Simulation summary

| Crystal | Case | Functional | Remark | Result |
|---|---|---|---|---|
| amorphous SiO$_2$ surface with an OH density of 4.1 nm⁻² | reaction O-[C3H9Si]* + Ni(dmap)2 → O-Ni(dmap)* + [C3H9Si]dmap (Ni(dmap)2 = bis(1-dimethylamino-2-propoxo)nickel) at a full inhibitor layer of (dimethylamino)trimethylsilane (bound by SiMe3(NMe2) + H* → SiC3H9* + C2H7N; 2.8 per nm²), 1.45 nm² slab cell, gas phase at 10 Pa | transition-state theory on r²SCAN+rVV10 | not checked against measurements; a higher saddle may lie on the way; crowded by its periodic images; one patch of a glass that a learned potential made; the slab has a lower form; with estimated vibrations | log10 of the net rate per site in s⁻¹ at 150 °C, ignoring competing reactions -30.5; log10 of the net rate per site in s⁻¹ at 250 °C, ignoring competing reactions -25.7; log10 of the net rate per site in s⁻¹ at 350 °C, ignoring competing reactions -22.4 |
| bare copper(110) | reaction Ru(EtCp)2 → Ru(EtCp)* + EtCp* (Ru(EtCp)2 = bis(ethylcyclopentadienyl)ruthenium) at a full inhibitor layer of (dimethylamino)trimethylsilane (bound by SiMe3(NMe2) → SiC5H14N* + ½ H2; 1.9 per nm²), 1.08 nm² slab cell, gas phase at 10 Pa | transition-state theory on optB88-vdW//r²SCAN+rVV10 | not checked against measurements; a surface atom is drawn up, over an unknown barrier; from a constrained structure, not a true saddle; the final products' energy is unknown; the inhibitors move aside, over an unknown barrier; with estimated vibrations | log10 of the net rate per site in s⁻¹ at 150 °C, ignoring competing reactions -33.2; log10 of the net rate per site in s⁻¹ at 250 °C, ignoring competing reactions -27.0; log10 of the net rate per site in s⁻¹ at 350 °C, ignoring competing reactions -22.8 |
| surface-chlorinated (-111)-oriented monoclinic HfO$_2$ carrying 2.3 terminally bound and 6.9 bridge-bonded Cl per nm² | MoF6 adsorbed, lateral cell area: 1.31 nm² | transition-state theory on r²SCAN+rVV10 | not checked against measurements; includes the strain of a crowded layer | log10 of the rate constant for non-dissociative desorption in s⁻¹ at 150 °C 12.6 |
| bare ruthenium(0001) | bis(ethylcyclopentadienyl)ruthenium adsorbed on a full inhibitor layer of (dimethylamino)dimethyl(3,3,3-trifluoropropyl)silane (bound by SiMe2(C2H4CF3)(NMe2) → SiC7H15NF3* + ½ H2; 1.9 per nm²), less one molecule per cell,, lateral cell area: 1.57 nm² | transition-state theory on rev-vdW-DF2//r²SCAN+rVV10 | not checked against measurements; with estimated vibrations | Arrhenius activation energy for molecular desorption (250 °C) 1.63 eV; log10 of the rate constant for non-dissociative desorption in s⁻¹ at 150 °C -0.9; log10 of the rate constant for non-dissociative desorption in s⁻¹ at 250 °C 2.8; log10 of the rate constant for non-dissociative desorption in s⁻¹ at 350 °C 5.3 |
| TiN(111) with a full monolayer of O at the next-layer N lattice sites and 1/3 ML H bonded to O | bis(acetylacetonato)dioxomolybdenum adsorbed, lateral cell area: 1.62 nm² | transition-state theory on rev-vdW-DF2//r²SCAN+rVV10 | not checked against measurements; includes a rearrangement of the surface | Arrhenius activation energy for molecular desorption (250 °C) 1.25 eV; log10 of the rate constant for non-dissociative desorption in s⁻¹ at 150 °C 5.6; log10 of the rate constant for non-dissociative desorption in s⁻¹ at 250 °C 8.5; log10 of the rate constant for non-dissociative desorption in s⁻¹ at 350 °C 10.4; log10 of the rate constant for non-dissociative desorption in s⁻¹ at 450 °C 11.8 |
| bare tungsten(110) | reaction Hf(MeCp)2Me2 → Hf(MeCp)Me2* + MeCp* (Hf(MeCp)2Me2 = dimethylbis(methylcyclopentadienyl)hafnium) at a full inhibitor layer of bis(dimethylamino)dimethylsilane (bound by SiMe2(NMe2)2 → SiC4H12N* + C2H6N*; 1.3 per nm²), 1.48 nm² slab cell, gas phase at 10 Pa | transition-state theory on optB88-vdW//r²SCAN+rVV10 | not checked against measurements; from a constrained structure, not a true saddle; the final products' energy is unknown; the inhibitors move aside, over an unknown barrier; with estimated vibrations | log10 of the net rate per site in s⁻¹ at 150 °C, ignoring competing reactions -51.7; log10 of the net rate per site in s⁻¹ at 250 °C, ignoring competing reactions -42.5; log10 of the net rate per site in s⁻¹ at 350 °C, ignoring competing reactions -36.1 |